Crystal, System, Functional, Remark, Result
CCN* → CN* + C* on Co/Si-terminated CoSi(100), -, r2SCAN+rVV10//rev-vdW-DF2, the same calculation in rev-vdW-DF2 missed its lab check; the slab's lower magnetic state isn't used, transition-state energy relative to the adsorbed reactant 1.90 eV
electron-induced dipolar dissociation of gaseous TeO2Cl2 into O⁻ and TeOCl2⁺, -, PBE0-D3(BJ)//ωB97X-D3(BJ), not checked against measurements, 0 K thermochemical threshold energy 10.70 eV
wurtzite ZnO with Li on 25% of the cation sites and Al on 25% of the cation sites, "stress-free, one quasi-random Zn24Li12Al12O48 cell", DFT-LDA, not checked against measurements, square of the thickness-mode electromechanical coupling factor kt 11.5 %
(2×1)-reconstructed Si(100) surface with each dimer atom capped by a single H, "etch step (*Si)2(*SiH)Si(NH2) + HCl(g) → (*Si)2SiCl(NH2) + *SiH2 (HCl breaking the Si-Si dimer bond), 1.18 nm² surface cell", r2SCAN+rVV10, -, newly formed Si–Cl bond distance in the product state 2.09 Å; newly formed Si–H bond distance in the product state 1.48 Å
a free-standing (111) film of 5 cation layers cut from cubic P-43m HfO2, "in-plane lattice relaxed, with areas as cut, bare, held to its symmetry", r2SCAN+rVV10, not checked against measurements; keeps its phase only while its symmetry is held, mean cation–O bond length for 3-coordinate O on the higher-vacuum-level side 2.17 Å; Bader charge averaged over O atoms bound to 3 cations on the face of higher vacuum level -1.34 e; mean cation–O bond length for 4-coordinate O on the higher-vacuum-level side 2.17 Å; Bader charge averaged over O atoms bound to 4 cations on the face of higher vacuum level -1.34 e
pristine free-standing hexagonal SiO2 bilayer with one Xe atom on it, -, HSE06-D3(BJ) on r2SCAN+rVV10 geometries, "r2SCAN+rVV10 missed its lab check on the few such cases measured; partly strain, at r2SCAN+rVV10's lattice constant", potential energy at the permeation saddle point relative to infinite gas–sheet separation 3.05 eV; energy barrier Eb for crossing the membrane from the physisorption well 3.26 eV; activation energy Ea from the in-pore minimum to the highest point of the crossing path 2.13 eV
clean (111) surface of copper, "reaction HfCp(NMe2)3 → C11H22HfN3* + H* (by C-H scission; HfCp(NMe2)3 = (cyclopentadienyl)tris(dimethylamido)hafnium) at a full inhibitor layer of butanethiol (bound by BuSH → C4H9S* + ½ H2; 6.1 per nm²), less one molecule per cell,, 1.48 nm² supercell", r2SCAN+rVV10, "not checked against measurements; a surface atom is drawn up, over an unknown barrier; an unconfirmed saddle", "apparent barrier (transition state vs. separated reactants) 2.12 eV; activation barrier from the adsorbed state 2.89 eV; ΔETS, inhibited minus uninhibited surface, each at its best site 2.76 eV"
O interstitial in amorphous In-Ga-O (In:Ga = 3:1), "site of a peroxide dumbbell at defect charge 0, one O lying 2.07 Å from Ga and 2.25 and 2.61 Å from two In, its partner 2.05 and 2.19 Å from two In", HISS, "a learned potential made the glass; not checked against measurements, and a related check on crystals missed; a single hole may be bound too weakly; one site in one model", (0/-1) CTL below the CBM 1.02 eV; (-1/-2) CTL below the CBM 1.01 eV; (0/-1) CTL above the VBM 2.21 eV; (-1/-2) CTL above the VBM 2.21 eV